Calculated properties

With r2SCAN, we obtain for monoclinic Sn₈AgPd₂ (C2/m, no. 12) a Pd–Sn nearest-neighbor distance of 2.71 Å and an Ag–Sn nearest-neighbor distance of 2.83 Å.
Calculations on ScTiFe2 (P4/mmm) with r2SCAN yield a volume per atom of 15.4 Å³ per atom.
Calculations on Zr2Rh5AlB2 (P4/mbm) with r2SCAN yield a N(E_F) of 0.36 per eV per atom.
With r2SCAN, we obtain for cubic Zn₄Pt (Im3̄m, no. 229) an average Bader charge of Pt of -1.36 e and an average Bader charge of Zn of 0.34 e.